According to r2SCAN+rVV10, the removal of one surface atom as SiCl2(g) on Si(111), H-capped at every top Si atom, with Cl in place of 5.2 H per nm² (simulation cell with a 1.15 nm² cross-section parallel to the surface) (remark: not checked against measurements; an upper bound) has a minimum removal energy over the sites sampled, any ligands coming from the surface of 6.04 eV.
At the r2SCAN+rVV10//rev-vdW-DF2 level, the reaction RhCp(CO)2* + H* → Rh(CO)2* + CpH* on Rh(111) precovered with 5.1 H per nm² (1.57 nm² cell) (remark: the same calculation in rev-vdW-DF2 missed its lab check on clean surfaces' barriers; only an estimate, as no saddle converged; the slab's lower magnetic state isn't used) shows an E$_{a}$ relative to separately adsorbed reactants of 1.72 eV.
According to PBEsol on r2SCAN+rVV10 geometries, a free-standing (011) film of 8 cation layers cut from monoclinic (P21/c) Hf0.5Zr0.5O2 (Hf and Zr in alternate planes, with 3 H2O taken up on each face per 38 Å² cell) (remark: not checked against measurements) has a ΔE vs. bulk m-phase (P21/c) and free H$_{2}$O at 0 K of -76.0 meV per cation.
According to harmonic transition-state theory on RPBE//rev-vdW-DF2, the surface reaction MoO$_{2}$Cl$_{2}$_ads → MoO$_{2}$Cl_ads + Cl_ads on Mo(110) with 3.6 × 10¹⁴ cm⁻² of preadsorbed CH$_{3}$ (1.12 nm² of surface per periodic cell) (remark: may be too fast, as any rise to the separated fragments isn't counted) has a log10 k$_{fwd}$ (s⁻¹) at 200 °C of 7.7, a log10 k$_{fwd}$ (s⁻¹) at 300 °C of 8.5, a log10 k$_{fwd}$ (s⁻¹) at 400 °C of 9.1 and a log₁₀ of the reaction probability per gas-surface collision at 300 °C, without blocking by the layer of 0.0.
According to PBEsol (partly with r2SCAN force constants) + T-matrix and Boltzmann transport, Ge on Mg's site in MgO (space group Fm-3m) (neutral) (remark: the same calculation in r2SCAN missed its lab check) has a lattice heat conductivity for 1 × 10¹⁷ defects per cubic centimetre at 300 K of 54.2 W/m·K, a κ$_{L}$ at 300 K with 1 × 10¹⁸ defects/cm³ of 54.0 W/m·K, a κ$_{lat}$(300 K) at a defect concentration of 1×10¹⁹ cm⁻³ of 52.0 W/m·K, a κ$_{ph}$ (T = 300 K, N$_{def}$ = 1 × 10²⁰ cm⁻³) of 41.3 W/m·K and a lattice thermal conductivity (LTC) with 1 × 10^21 defects/cm^3 at T = 300 K of 20.5 W/m·K.
At the ωB97M-V//ωB97X-D3(BJ) level, the gas-phase dissociative electron attachment e⁻ + GaMe3(NCMe) → GaMe2(NCMe) + CH3⁻ (NCMe: acetonitrile) (remark: not checked against measurements) shows a reaction threshold energy from thermochemistry at 0 K of 3.27 eV.
According to HSE, a vacancy of In next to a vacancy of O in InGaZnO4 (space group P2/m) (with its cations ordered, in its lowest form at each charge) (remark: not checked against measurements) has a defect relaxation volume for q = 0 of 4.6 Å^3.
At the HSE level, charge-compensated Be-doped tetragonal HfO$_{2}$ (P42/nmc) with Be on 9.38% of cation sites and vacancies on 4.69% of O sites (fully relaxed Hf$_{29}$Be$_{3}$O$_{61}$ supercell, one special quasi-random structure) (remark: not checked against measurements; the tetragonal cell is distorted, and is tetragonal only on average) shows a smallest pseudocubic lattice constant of 5.061 Å, an intermediate edge length of the pseudocubic cell of 5.073 Å and a longest pseudocubic lattice parameter of 5.181 Å.
According to ωB97M-V//ωB97X-D3(BJ), the dissociative attachment process e + GaHBr → Br⁻ + GaH in the gas phase (remark: not checked against measurements) has a reaction threshold energy from thermochemistry at 0 K of -1.00 eV.
According to RPBE on rescaled rev-vdW-DF2 geometries, the Ta_Al defect 4.3 Å beneath the Al/Rh-terminated (110) surface of RhAl (remark: the same calculation in rev-vdW-DF2 missed its lab check on pure metals) has a substitutional formation energy E$_{form}$ (Ta supplied by solid tantalum, Al removed to solid aluminum) of 1.46 eV.
At the r2SCAN+rVV10 on rev-vdW-DF2 geometries level, an ordered monolayer of the sulfonic acid C4H10O3S (R-SO3H → RSO3* + ½ H2, R = butyl) on bare Cu(111) (3.64 molecules per nm², 1 per cell) (remark: not checked against measurements) shows a ΔE$_{rxn}$ per molecule (vs uncoated surface + gas, negative if favourable) of -1.44 eV and a bare-substrate work function of 4.95 eV.
According to HISS, Pt on Ga's site in beta-Ga2O3 (space group C2/m) (on the Ga site with 6 O neighbours at a mean 2.00 Å, net spin 0 μB at charge +1 and 1 μB at charge 0) (remark: such barriers missed their lab check, and real ones can be far lower) has a ΔE$_{b}$ for electron capture, q = +1 (classical, from potential energy curves along the configuration coordinate) of 0.02 eV and a Marcus barrier for conduction-band electron capture by the +1 charge state of 0.02 eV.
At the rev-vdW-DF2 level, ZrCl$_{4}$ on an otherwise clean Ru(0001) surface (molecular adsorption, coverage 0.99 nm⁻²) shows a shortest Zr(adsorbate)-Ru(surface) bond length of 2.37 Å.
According to LC-ωPBE-D3(BJ)/SMD//B3LYP-D4 with no outer waters and a literature proton hydration energy, the loss of H⁺ from C$_{3}$H$_{7}$NO$_{2}$ to give C$_{3}$H$_{6}$NO$_{2}$⁻ in water (ligand, in any protonation state: L-alaninate) (remark: the same calculation in ωB97M-V/SMD missed its lab check; the method's mean absolute error on like measurements is 3.8 log units) has a pKa value at 25 °C of 12.8.
According to HISS, a Si dangling bond (backed by three Si, a model of the Pb1 centre) with added NH2 near the interface of Si$_{4}$O$_{5}$N$_{2}$/Si(001) (in the silicon, 1.1 Å away from interface 2) (remark: one site in one model; shallow levels aren't counted; a lower structure may be missing) has a stable defect charge state q from VBM to CBM of Si of 0.00 e.
According to r2SCAN+rVV10, Ru (single atom) / free-standing 1L h-BN with one V_N (adsorption from the upper side, relaxed) has a Bader charge of Ru of -0.45 e, a Hirshfeld magnetic moment of Ru of 0.93 μ_B, a spin moment of the whole cell (N↑ − N↓) of 1 μ_B and a minimum Ru–B distance of 1.97 Å.
At the B2GP-PLYP-D3(BJ)//ωB97X-D3(BJ) level, dissociative electron ionisation of an isolated SnH$_{2}$(OH) molecule giving neutral SnH(OH), H⁺ and 2 outgoing electrons (remark: not checked against measurements) shows a reaction threshold energy from thermochemistry at 0 K of 14.96 eV.
At the ωB97M-V//ωB97X-D3(BJ) level, the gas-phase silylation SiH2I2 + SiH4 → SiH3SiHI2 + H2 (remark: not checked against measurements) shows a ΔH$_{rxn}$ at 298 K of 9.3 kJ/mol, a reaction free energy ΔG at 100 °C and 1 bar of 14.0 kJ/mol, a reaction free energy ΔG at 200 °C and 1 bar of 15.1 kJ/mol, a reaction free energy ΔG at 300 °C and 1 bar of 16.0 kJ/mol and a reaction free energy ΔG at 400 °C and 1 bar of 16.6 kJ/mol.
At the rev-vdW-DF2 on r2SCAN+rVV10 geometries level, one triplet O2 molecule in low-density amorphous SiO$_{2}$ network (at the bottleneck in one periodic cell, closest contact 3.19 Å between O of the gas and O of the glass, opening centred 3.19 Å from the nearest atom of the undisturbed structure) (remark: not checked against measurements; the glass is a bond-switching model; the search can miss sites where the gas takes an electron or reacts; what the saddle joins is unconfirmed; the top is approximate, as no saddle converged) shows a bottleneck energy of the easiest permeation path through the glass, relative to the permeant in vacuum of -0.14 eV and a diffusion barrier (highest point on the lowest-barrier path through the glass, relative to the lowest-energy site) of 0.10 eV.
At the PBEsol ΔSCF on r2SCAN geometries level, C on O's site next to interstitial H in alpha-Al2O3 (space group R-3c) (charge +3, atom: O with 1 C at 1.47 Å and 3 Al at 1.85 to 2.23 Å, 1.5 Å from the defect) (remark: such values missed their lab check) shows an O 1s core-electron binding energy shift (ΔCEBE) relative to the pristine lattice of 3.09 eV.
According to r2SCAN+rVV10, Si2Cl6 adsorbed on bare cubic TaN(100), distorted (coverage 0.65 per nm², intact) (remark: partly dissociated, with a bond stretched by over 18%; the thin slab distorts; the surface is metastable, as it has a lower form) has a deformation energy of the substrate of 0.88 eV, a distortion energy of the adsorbate, E$_{dist}$,ads of 6.97 eV, an adsorbate-surface interaction energy relative to the deformed fragments of -12.91 eV and a nonlocal correlation contribution to the adsorption energy (dispersion) of -1.01 eV.
At the r²SCAN level, Ru on Ge's site in GeSi3 (space group P-4m2) (an ordered alloy) (remark: may be far off, from a poor partition) shows a net atomic charge of Ru from Bader analysis, defect charge state 0 of -1.31 e.
According to r2SCAN+rVV10, a C atom (bonded to H, 2 C and Ru; the lower in binding energy of 2 such; one of 4 alike) of gaseous bis(ethylcyclopentadienyl)ruthenium (Ru(EtCp)2) (isolated molecule) has a bonded C–H distance of 1.08 Å, a d(C–C) of 1.43 Å and a bonded C–Ru distance of 2.18 Å.
At the r2SCAN+rVV10 level, the reaction [C4H9O3P]H* + Hf(NMe2)4 → [C4H9O3P]Hf(NMe2)3* + HNMe2 (Hf(NMe2)4 = tetrakis(dimethylamido)hafnium) at a full inhibitor layer of butylphosphonic acid (bound by BuPO3H2 + OH* → PC4H10O3* + H2O; 4.7 per nm²) on amorphous Ta$_{2}$O$_{5}$ surface bearing 4.7 OH groups per nm² (cell footprint 1.27 nm²) (remark: not checked against measurements; one patch of a glass that a learned potential made; the slab has a lower form) shows a reaction energy to the adsorbed products, relative to the separated reactants of 0.23 eV.